compound; space group; system; method; remark; result
monoclinic Sc6As4TeS; C2/m, #12; -; r2SCAN+SOC; -; formation energy -1.68 eV per atom
Nb3Si2; P4/mbm; Pb substituting for Nb (6-fold site), 1 in 18; optPBE-vdW; -; density of states within about 0.4 eV of the Fermi level 0.569 states/eV per atom
monoclinic rubidium silver mercury selenide (RbAgHgSe2); C2/m, #12; (010) slab, 4.4 Å slab; DFT-PBEsol; -; electron affinity 2.92 eV
Mg2Si; Pnma; -; HISS; -; density of states within about 0.4 eV of the Fermi level 0.110 states/eV per atom
Sn5Se6; C2/m; -; DFT-HSE06; -; bulk modulus 35 GPa
(110) monoclinic Ca-Pd-In compound Ca4PdIn surface; C2/c, #15; 14.5 Å slab; vdW-DF2; doubtful: it includes the strain energy of another functional's geometry; surface energy 0.63 J/m²
tetragonal chromium palladium telluride (CrPd5Te); P4/mmm, #123; -; PBEsol+DMFT; not the ground state; "largest lasting moment of a d shell in the paramagnet 4.431 μB; largest instantaneous moment of a d shell 4.504 μB"
Ti-Zn-Al compound Ti2ZnAl3; -; slab cut parallel to the (100) plane, thickness ≈ 8 Å, indices referred to the ordered cell; TM; -; density of states within about 0.2 eV of the Fermi level 0.616 states/eV per atom